SiB$_{2}$CS$_{2}$ [R$\bar{3}$m]
functional: diffusion Monte Carlo on cohesion (with LDA's fixed nodes)
DMC cohesive energy: 5.46 eV per atom

YZrO$_{2}$N [P6$_{3}$cm]
functional: diffusion Monte Carlo on cohesion (with LDA's fixed nodes)
DMC cohesive energy: 7.33 eV per atom

Mg$_{2}$AsN$_{3}$ [Cmc2$_{1}$]
functional: diffusion Monte Carlo on cohesion (with LDA's fixed nodes)
DMC cohesive energy: 4.12 eV per atom

ScClF6 [Cmcm]
functional: diffusion Monte Carlo on cohesion (with LDA's fixed nodes)
DMC cohesive energy: 3.66 eV per atom

SiSCl$_{2}$ [Pna2$_{1}$]
functional: diffusion Monte Carlo on cohesion (with LDA's fixed nodes)
DMC cohesive energy: 3.74 eV per atom

Na$_{2}$SeI$_{6}$ [Fddd]
functional: diffusion Monte Carlo on cohesion (with LDA's fixed nodes)
DMC cohesive energy: 1.96 eV per atom

K3P11 [Pbcn]
functional: diffusion Monte Carlo on cohesion (with LDA's fixed nodes)
DMC cohesive energy: 3.18 eV per atom

Rb$_{6}$BaI$_{8}$ [Fm$\bar{3}$m]
functional: diffusion Monte Carlo on cohesion (with LDA's fixed nodes)
DMC cohesive energy: 2.99 eV per atom

BeAs$_{2}$O$_{6}$ [C2]
functional: diffusion Monte Carlo on cohesion (with LDA's fixed nodes)
DMC cohesive energy: 4.59 eV per atom

NaCl-type CaSe
functional: diffusion Monte Carlo on cohesion (with LDA's fixed nodes)
DMC cohesive energy: 4.55 eV per atom
experimental value: cohesive energy = 185 kcal/mol (six-coordinate structure)

TeSeO$_{4}$ [Pmc2$_{1}$]
functional: diffusion Monte Carlo on cohesion (with LDA's fixed nodes)
DMC cohesive energy: 3.38 eV per atom

Y2Zr4O11 [Cm]
functional: diffusion Monte Carlo on cohesion (with LDA's fixed nodes)
DMC cohesive energy: 7.59 eV per atom